DFT results

α-germanium, N_Ge-Si_Ge, at the measured lattice, charge 0, spin 1/2, about Cs symmetry, nucleus: Ge with 4 Ge at 2.44 to 2.45 Å, 2.44 Å from the atom with the most spin; r2SCAN on HSE06 geometries (remark: the isotropic part lacks core polarization); isotropic ⁷³Ge hyperfine coupling a: -5.39 MHz; axial ⁷³Ge hyperfine coupling b (A∥ = a + 2b): -1.70 MHz
alpha-quartz germanium dioxide (P3_121), F_O-Y_Ge, charge +1, spin 1/2, about C1 symmetry, nucleus: Ge with 4 O at 1.73 to 1.74 Å, 3.6 Å from the atom with the most spin; DD-PBE0 on HSE06 geometries (remark: the isotropic part lacks core polarization); isotropic ⁷³Ge hyperfine coupling a: 0.58 MHz; axial ⁷³Ge hyperfine coupling b (A∥ = a + 2b): -0.06 MHz